Computed values

According to PBE0-D3(BJ)//ωB97X-D3(BJ), the ionizing electron–SeO2(OH) collision in the gas phase that yields the SeO2 cation, a neutral OH fragment and 2 free electrons (remark: not checked against measurements) has a 0 K thermochemical limit for the reaction of 12.70 eV.
According to r2SCAN-D4//ωB97X-D3(BJ), dissociative electron attachment to gas-phase InH2Cl yielding InH2⁻ + Cl (remark: not checked against measurements) has a 0 K thermochemical limit for the reaction of 2.86 eV.
According to B2GP-PLYP-D3(BJ)//ωB97X-D3(BJ), electron-impact ion-pair formation from gas-phase HOCH2CH2OH giving HOCHCH2OH⁺ and H⁻ (parent molecule: ethylene glycol) (remark: not checked against measurements) has a 0 K thermochemical limit for the reaction of 10.02 eV.
According to ωB97M-V//ωB97X-D3(BJ), electron-impact dissociative attachment of TiFCl2 gas forming TiFCl and Cl⁻ (remark: not checked against measurements) has a 0 K thermochemical limit for the reaction of 1.02 eV.
According to CCSD(T)//ωB97X-D3(BJ), the gas-phase dissociative ionization e⁻ + AsH2Ph → AsHPh + H⁺ + 2 e⁻ (remark: not checked against measurements) has a 0 K thermochemical limit for the reaction of 16.56 eV.
At the r2SCAN-D4//ωB97X-D3(BJ) level, the gas-phase dissociative ionization e⁻ + [InH3]2 → InH3⁺ (as loosely held pieces) + InH3 + 2 e⁻ (remark: not checked against measurements) shows a 0 K thermochemical limit for the reaction of 10.52 eV.
According to PBE0-D3(BJ)//ωB97X-D3(BJ), the gas-phase dissociative electron attachment e⁻ + AlMe3(C2H4) → AlMe2(C2H4) + CH3⁻ (remark: not checked against measurements) has a 0 K thermochemical limit for the reaction of 2.55 eV.
At the PBE0-D3(BJ)//ωB97X-D3(BJ) level, the gas-phase dissociative electron attachment e⁻ + Zr(NH2)2(NMe2) → Zr(NH2)2⁻ + NMe2 (remark: not checked against measurements) shows a 0 K thermochemical limit for the reaction of 3.50 eV.
At the ωB97M-V//ωB97X-D3(BJ) level, the gas-phase dissociative ionization e⁻ + Ni(CO)2(thf) → Ni(CO)(thf) + CO⁺ + 2 e⁻ (thf: tetrahydrofuran) (remark: not checked against measurements) shows a 0 K thermochemical limit for the reaction of 15.35 eV.
At the B2GP-PLYP-D3(BJ)//ωB97X-D3(BJ) level, the gas-phase dissociative electron attachment e⁻ + Cu(acac)(CNMe) → Cu(CNMe)⁻ (as loosely held pieces) + acac (CNMe: methyl isocyanide, acac: acetylacetonato) (remark: not checked against measurements) shows a 0 K thermochemical limit for the reaction of 3.92 eV.
At the B2GP-PLYP-D3(BJ)//ωB97X-D3(BJ) level, the gas-phase reaction e + WHF3 → WF3 + H⁺ + 2e (remark: not checked against measurements; a ground state's spin is unsure) shows a 0 K thermochemical limit for the reaction of 16.38 eV.
At the ωB97M-V//ωB97X-D3(BJ) level, dissociative electron attachment to gas-phase TaO(OH)2 forming OH⁻ and TaO(OH) (remark: not checked against measurements; spin-contaminated) shows a 0 K thermochemical limit for the reaction of 3.81 eV.
At the B2GP-PLYP-D3(BJ)//ωB97X-D3(BJ) level, the gas-phase dissociative electron attachment e⁻ + BH2(OSiMe3) → BH(OSiMe3) + H⁻ (remark: not checked against measurements) shows a 0 K thermochemical limit for the reaction of 3.76 eV.
At the CCSD(T)//ωB97X-D3(BJ) level, the gas-phase ion-pair formation e⁻ + SiCl2(OH2) → SiCl2⁻ + H2O⁺ + e⁻ (remark: not checked against measurements) shows a 0 K thermochemical limit for the reaction of 11.78 eV.
At the r2SCAN-D4//ωB97X-D3(BJ) level, the gas-phase dissociative electron attachment e⁻ + TeMe(SiH3) → Te(SiH3)⁻ + CH3 (remark: not checked against measurements) shows a 0 K thermochemical limit for the reaction of -0.36 eV.
According to B2GP-PLYP-D3(BJ)//ωB97X-D3(BJ), the gas-phase dissociative ionization e⁻ + SiMe2(nPr) → SiMe2⁺ + nPr + 2 e⁻ (remark: not checked against measurements) has a 0 K thermochemical limit for the reaction of 10.17 eV.